{"formula": "antipolar orthorhombic (Pbca) ZrO2 with Si on 6.25% of the cation sites, with the dopants filling adjacent cation planes in turn, normal to the polar phase's c axis", "case": "stress-free, Zr30Si2O64 cell", "xc": "DFT-PBEsol", "remark": "not checked against measurements", "shortest lattice parameter of the pseudocubic cell [angstrom]": 5.019, "bpc (apc ≤ bpc ≤ cpc) [angstrom]": 5.068, "largest of the three pseudocubic cell lengths [angstrom]": 5.262}
{"formula": "a-SiO2 with an OH site density of 4.1 sites/nm²", "case": "reaction O-H* + SiH3(NiPr2) → O-SiH2(NiPr2)* + H2 (SiH3(NiPr2) = (diisopropylamino)silane), slab cell with a surface area of 1.45 nm²", "xc": "optB88-vdW//r2SCAN+rVV10", "remark": "r2SCAN+rVV10 missed its lab check on barriers; one patch of a glass that a learned potential made; the adsorbed and transition states count from slightly different forms of the surface; the slab has a lower form", "activation barrier from the adsorbed state [eV]": 1.53}